Simulation summary

Calculations on Cd4Fe6Te13 in I-43m with DFT-HSE06 yield a calculated E_gap of 1.18 eV. Calculations on BaNiTe3 in P21/m with DFT-r2SCAN yield a D_calc of 6.01 g/cm^3, an energy relative to competing phases of 82 meV/atom, a cohesive energy of the solid of 3.60 eV/atom and a density of states at the Fermi level of 0.35 per eV per atom. Calculations on rock-salt MnO in Fm-3m (double counting: following, kelvin: 600) with PBEsol+DMFT at 600 K yield a magnetic-ion share of the DMFT DOS at the gap edge where that share is smaller (0 if gapless or if a wide band sets the gap) of 0.00 %. Calculations on BiPtAlSe4 in Cmc21 with r2SCAN+rVV10 yield a volume per atom of 24.9 Å^3/atom. Calculations on BaTiIrO6 in P312 with DFT-HSE06 yield a calculated E_gap of 2.00 eV. Calculations on AlSn2Bi in P3m1 with r2SCAN+rVV10 yield a formation energy of 0.02 eV/atom. With DFT-r2SCAN, we obtain for CaCuSnS2 in Pm a formation energy of -1.14 eV/atom. With DFT-r2SCAN, we obtain for Sr3O2(SO4) in Cmc21 a D_calc of 3.82 g/cm^3, an energy relative to competing phases of 110 meV/atom and a cohesive energy of the solid of 5.07 eV/atom. With DFT-HSE06, we obtain for Ag4WO5 in P4212 a calculated smallest direct gap of 2.46 eV, a calculated E_gap with SO coupling of 2.42 eV, a D_calc of 7.41 g/cm^3 and an energy relative to competing phases of 16 meV/atom. With r2SCAN+U+rVV10, we obtain for Cu4PtO5 in P42/m a shear modulus of 36.4 GPa and an elastic modulus of 102 GPa. Calculations on Ir2FeGa in Fm-3m with DFT-r2SCAN yield a formation energy of -0.35 eV/atom. With DFT-HSE06, we obtain for Si(SeO3)2 in P63mc a calculated E_gap of 5.65 eV.